A Ga atom (bonded to 5 O; 2.38 Å from the defect) at interstitial H (charge -1; as a hydroxyl; nearest metals Zn at 2.4 Å, Ga at 2.4 Å, Ga at 2.5 Å, Ga at 2.7 Å and In at 2.9 Å) in amorphous multicomponent oxide with In, Ga and Zn cations in a mole ratio of 3:2:1 was studied in r2SCAN (remark: such values missed their lab check; a learned potential made the glass; metals trap two of the electrons, and in HSE06 such forms are almost never as stable as charge +1; includes a lasting rearrangement of the glass; the sign means little, as η is near 1), where its ⁷¹Ga NMR quadrupolar coupling parameter C_Q equals -21.0 MHz and its asymmetry parameter η of the electric field gradient tensor equals 0.96.